crystal  space group  system  method  remark  result
TaN  P-62m  interstitial H, most stable site, H next to 4 Ta and 6 N, H taken from H2 gas  r²SCAN  not checked against measurements  solution energy E$_{sol}$ excluding zero-point energy 0.88 eV; solution energy E$_{sol}$ including zero-point energy 0.99 eV
gaseous Ni(NMe2)  -  name: (dimethylamido)nickel  B2GP-PLYP-D3(BJ)//ωB97X-D3(BJ)  not checked against measurements; spin-contaminated; an electronic state is unsure  vertical electron affinity EA_v 0.87 eV
InGaZnO4  P2/m  Li on Zn's site next to N on O's site, Ga and Zn ordered in rows, charge +3, C1 symmetry, atom: the defect's N, with 2 O and 1 Li as neighbours  r²SCAN  further local modes may be missing  largest principal self-force constant with all other atoms frozen 40.5 eV/Å²; intermediate principal value of the onsite force-constant tensor Φ$_{ii}$ (all other atoms clamped) 24.3 eV/Å²; on-site IFC (softest axis, other atoms fixed) 5.12 eV/Å²
a Ge dangling bond (backed by two Ge and one O) near the interface of GeO2 on Ge(001)  -  0.9 Å into the Ge from interface 1, total charge 0, reaction: Ge• + H2 → Ge-H + H  r²SCAN  one path at one site in one model; the released atom ends up bonded, not free; not checked against measurements  forward activation energy 1.30 eV
reaction Hf(N(CH3)2)2(NH)* → Hf(N(CH3)2)2N* + H* on Hf/N-terminated HfN(100)  -  -  RPBE//rev-vdW-DF2  the program warned about an electronic state  activation energy from the adsorbed reactant 1.41 eV
an extra Mo atom in amorphous SiO2 with one OH group to six Si  -  Fermi level at mid-gap  HSE06 on r2SCAN geometries  not checked against measurements; the glass is a bond-switching model; no lower charge was tried  lowest-energy charge state 1 e
reaction H2* → 2 H* on Si-terminated C54-TiSi2(111) precovered with 8.8 Si per nm²  -  in-plane cell area 1.36 nm²  rev-vdW-DF2  not checked against measurements  reaction energy for separately adsorbed reactants and products -0.37 eV
In-Ga-Zn oxide (amorphous, 1:3:6 metal atomic ratio)  -  O atom (bonded to 1 In, 1 Ga and 1 Zn; 2.43 Å from the defect) at interstitial H (charge -1; as a hydroxyl; nearest metals Zn at 2.5 Å, Ga at 2.5 Å, In at 2.6 Å, Zn at 2.6 Å and Zn at 2.9 Å)  HSE06 on r2SCAN geometries  such values missed their lab check; a learned potential made the glass; metals trap two of the electrons, and in HSE06 such forms are almost never as stable as charge +1; includes a lasting rearrangement of the glass  oxygen-17 quadrupolar coupling C_Q 4.68 MHz
interstitial H in amorphous In-Ga oxide (In:Ga = 1:5)  -  180-atom sample no. 4, Fermi level at the conduction band minimum, against ½H2  r²SCAN  a learned potential made the glass; the activation energy is too high, to judge by measurements  formation energy of the most stable site plus percolation barrier for migration, charge +1 0.70 eV
[Ru(NH$_3$)(H$_2$O)$_5$]³⁺(aq)  -  octahedral, spin multiplicity 2  ωB97M-V/SMD//B3LYP-D4 with no outer waters  -  HOMO eigenvalue -10.648 eV; energy of the lowest unoccupied molecular orbital (which may be diffuse) -1.697 eV; implicit-solvent free energy of solvation -1954.7 kJ/mol; dipole moment about the center of mass 3.99 D
non-crystalline Si$_3$N$_4$ functionalized with NH$_2$ at 4.3 groups/nm² and NH at 4.3 groups/nm²  -  Hf atom (bonded to 4 F, and to 2 N of the surface) of intact adsorbed HfF4, adsorbed at an areal density of 0.86/nm²  r2SCAN ΔSCF on r2SCAN+rVV10 geometries  its lab check passed, but had no case like this; one small patch, and a learned potential made the glass; the surface is metastable, as it has a lower form; its calibration, in a metal, may not carry over; less sure for a transition metal in a compound  Hf 4f7/2 binding energy (referenced to the vacuum level of the adsorbate-free surface, calibrated to one measured line) 21.21 eV
the second transition state in the aqueous cleavage of the Si-N bond of Si(NHSiH3)3-NH2 (a cluster model of silicon nitride) by acid hydrolysis with H3O⁺  -  3 further explicit waters, etchant at 1 mol/L, associative path; at this point: Si-N breaks and H transfer  ωB97M-V/SMD//B3LYP-D4  -  Wiberg bond order between the central Si and the leaving N 0.12; intrinsic atomic orbital partial charge on the central silicon atom 1.76 e; q$_{IAO}$(leaving N) -0.84 e
wurtzite AlN doped with 8.33% La on the cation sites  -  (0001) film, 0% epitaxial strain, one Al$_{44}$La$_4$N$_{48}$ SQS supercell, single-domain state  GGA-PBEsol  not checked against measurements  e$_{33}$ 1.61 C m⁻²; e$_{31}$ -0.63 C m⁻²; e$_{15}$ -0.47 C m⁻²; effective piezoelectric stress coefficient e$_{31}$,f of a clamped film -1.19 C m⁻²
Hf(SiH$_3$)Cl$_2$⁺ formation from gas-phase Hf(SiH$_3$)Cl$_3$ (e⁻ + Hf(SiH$_3$)Cl$_3$ → Hf(SiH$_3$)Cl$_2$⁺ + Cl + 2e⁻)  -  -  PBE0-D3(BJ)//ωB97X-D3(BJ)  not checked against measurements  0 K thermochemical threshold energy 12.67 eV
amorphous ternary oxide containing indium and gallium in a mole ratio of 1 to 1  -  Ga atom (bonded to 4 O; 3.82 Å from the defect) at an O vacancy (charge +2; the missing O was bonded to 3 In and 1 Ga; nearest metals In at 2.2 Å, Ga at 2.3 Å, In at 2.5 Å, In at 2.6 Å and Ga at 3.8 Å)  HSE06 on r2SCAN geometries  such values missed their lab check; a learned potential made the glass  ⁷¹Ga quadrupolar coupling constant C_Q -22.8 MHz
Cu(111) (clean surface)  -  reaction HfCp(NMe2)3 → C11H22HfN3* + H* (by C-H scission; HfCp(NMe2)3 = (cyclopentadienyl)tris(dimethylamido)hafnium) at a full inhibitor layer of hexanethiol (bound by HexSH → C6H13S* + ½ H2; 6.1 per nm²), less one molecule per cell,, A = 1.48 nm² per cell  rev-vdW-DF2//r2SCAN+rVV10  not checked against measurements; a lower path may exist; a surface atom is drawn up, over an unknown barrier; from a constrained structure, not a true saddle  transition-state energy relative to the separated reactants 3.39 eV; activation barrier from the adsorbed state 3.92 eV; shift of the transition-state energy by the inhibitor, inhibited less uninhibited surface, each at its best site 3.74 eV